Calculated properties

formula & space group & case & theory & remark & result & measured \\
\hline
ScV$_3$O$_4$Br$_4$ & Fmm2 & - & rVV10 & - & enthalpy of formation -2.13 eV/atom & - \\
AgVF$_6$ & C2/m & +2% [010] uniaxial strain & DFT (PBEsol) & - & energy difference ΔE with respect to the unstrained lattice 0.176 meV/atom; stress along the uniaxial loading direction (positive for tension) 0.200 GPa & - \\
Hf$_5$C & R$\bar{3}$m & - & optPBE-vdW & - & volume 19.7 Å³ per atom & - \\
MnSnBr$_6$ & R$\bar{3}$ & - & r2SCAN meta-GGA & - & enthalpy of formation -1.00 eV/atom & - \\
Zr$_3$ScAu$_4$ & I4mm & - & rVV10 & - & enthalpy of formation -0.57 eV/atom & - \\
Mg6Hf2ZrIn3 & C2/m & at 8 GPa & r²SCAN+rVV10 & - & D(E) averaged from about 0.4 eV below to about 0.4 eV above E$_F$ 0.383 states/eV per atom & - \\
WSi$_3$C$_4$ & Amm2 & - & DFT (PBEsol) & - & volume 11.1 Å³ per atom & - \\
ordered VTa$_{0.5}$Nb$_{0.5}$C$_2$ & Pmmm & - & PET-OMAD-S (machine-learned potential) & - & B$_0$ 285 GPa & - \\
In2GaTe3 & P-3m1 & -1% biaxial strain in the (0001) plane & r2SCAN meta-GGA & - & theoretical E$_{gap}$ 0.00 eV & - \\
Sc2TiCo3 & P2/m & - & DFT (PBEsol) & - & volume 13.9 Å³ per atom & - \\
KYO$_2$ & P6$_3$/mmc & - & rSCAN & - & theoretical smallest direct gap 4.732 eV & - \\
ordered Ta$_{0.25}$Nb$_{0.75}$C & I4/mmm & - & N12 & - & enthalpy of formation -0.65 eV/atom & - \\
Sc2S & P4/nmm & - & HSE06 hybrid DFT & doubtful: it includes the strain energy of another functional's geometry & enthalpy of formation -1.38 eV/atom & - \\
PoGa$_2$Te$_4$ & I4/m & - & DFT-LDA & - & lowest zone-center optical phonon frequency (negative if imaginary) 62.98 cm-1 & - \\
TiTaAgC & R3m & - & DFT (PBEsol) & - & lowest zone-center optical phonon frequency (negative if imaginary) 84.88 cm-1 & - \\
Fe$_3$CoNi$_2$ & P4/mmm & - & MGGAC & - & net magnetization 1.91 Bohr magnetons per atom & - \\
AgAlS$_2$ & Pna2$_1$ & - & r²SCAN+D4 & - & lowest zone-center optical phonon frequency (negative if imaginary) 35.95 cm-1; ε$_∞$ (isotropic average) 5.250; zero-frequency electronic refractive index (directional average) 2.291 & AgAlS2 (chalcopyrite, I-42d): refractive index 2.3 \\
Y$_2$Si$_2$Se$_7$ & C2/m & - & r2SCAN meta-GGA & - & volume 28.4 Å³ per atom & - \\
Fe$_2$Ga$_3$ & P$\bar{3}$m1 & - & HSEsol & - & net magnetization 0.97 Bohr magnetons per atom & - \\
1T-HfS$_2$ & - & - & PET-OMAD-S+D3(BJ) (machine-learned potential) & - & volume 20.3 Å³ per atom & - \\
Pb$_3$HgSTe$_3$ & Amm2 & - & DFT (PBEsol) & - & polycrystalline shear wave velocity 1.460 km/s; θ$_D$ from the mean sound velocity 153.1 K & - \\
LiMoOsIn & F-43m & - & WC & without LO-TO splitting & ω$_{max}$(Γ) 441 cm-1 & - \\
Mo$_2$IrRh & P4/mmm & biaxially strained by +0.8% in the (001) plane & r²SCAN-L & - & D(E) averaged from about 0.2 eV below to about 0.2 eV above E$_F$ 0.545 states/eV per atom; mean Fermi velocity ⟨v$_F$⟩ 6.660 10⁵ m/s; energy difference ΔE with respect to the unstrained lattice 2.531 meV/atom; mean biaxial stress (tension positive) 3.871 GPa & - \\
ordered K$_2$S$_{0.5}$Se$_{0.5}$ & P4/mmm & - & r2SCAN meta-GGA & - & enthalpy of formation -1.28 eV/atom & - \\
NiCu & Pmma & - & r²SCAN+rVV10 & - & enthalpy of formation 0.09 eV/atom & - \\
K$_2$SnSe$_3$ & P$\bar{1}$ & biaxially strained by -1% in the (001) plane & HSE06 hybrid DFT & - & theoretical E$_{gap}$ 2.65 eV & - \\
ordered CuAlSe$_{0.5}$S$_{1.5}$ & C2 & - & HSE06 hybrid DFT & without LO-TO splitting & ω$_{max}$(Γ) 438 cm-1 & - \\
Mg4STe3 & Amm2 & - & DFT-LDA & - & electron band mass 0.23 m₀ & - \\
TaWTi$_2$C$_4$ & R3m & - & r²SCAN+SOC & - & enthalpy of formation -0.70 eV/atom & - \\
Sn$_2$PtSe$_6$ & P$\bar{3}$m1 & - & r2SCAN meta-GGA & doubtful: it includes the strain energy of another functional's geometry & enthalpy of formation -0.44 eV/atom & - \\
Ga$_2$AlP$_2$N & Cm & - & DFT (PBEsol) & - & directionally averaged hole effective mass (harmonic mean) 0.484 m₀; G$_H$ 59.80 GPa; isotropic Young's modulus in the Voigt–Reuss–Hill (VRH) scheme 150.8 GPa; Voigt-Reuss-Hill Poisson ratio ν$_{VRH}$ 0.261; hardness (Vickers, empirical estimate) 9.030 GPa & - \\
VFe4AlSi2 & R-3m & -2.25% biaxial strain in the (10-10) plane & HISS & - & volume 10.0 Å³ per atom & - \\